ZnCdHg2SeTe3 (Pmm2) / PBEsol / ΔE_f: -0.3 eV/atom
LaCo2Ge2 (I4/mmm) / r2SCAN / density of states within about 0.4 eV of the Fermi energy: 0.761 states/eV per atom / maximum phonon frequency at Γ (simulation cell): 283.0 1/cm
SrPdIn (P-6m2) / vdW-DF3-opt1 / density of states within about 0.2 eV of the Fermi energy: 0.663 states/eV per atom / avg. Fermi velocity v_F: 5.574 10⁵ m/s
Mg7Sn (P-6m2) / PET-MAD-S 1.6 (machine-learned potential) / V/N: 23 Å^3/atom
MgAs2O4 (C2/m) / r2SCAN (remark: doubtful) / electron effective mass: 0.72 mₑ
ZrSiCSn (P3m1) / HSE06 / ΔE_f: 0.5 eV/atom
HfCl2IBr (Pc) / rVV10 / ΔE_f: -1.7 eV/atom
Ba2ScVO6 (Fm-3m) / DSH / computed energy gap: 3.4 eV
Mo7Ag (P4/mmm) / MACE-MPA-0 (machine-learned potential) / B_0: 235 GPa
BaMg2AgIn (I4mm) / r2SCAN+SOC / ΔE_f: -0.3 eV/atom
ordered Mg0.25Zn0.75Se (P-43m), at the lattice parameters of MgZn3S4 / HISS+SOC / computed minimum direct band gap: 3.660 eV
K4Cu4SeS3 (Imm2), (010) in-plane biaxial strain of +2.4%, no out-of-plane cell relaxation / N12 / E_strained − E_unstrained: 9.870 meV atom⁻¹ / average in-plane stress (tensile positive): 3.106 GPa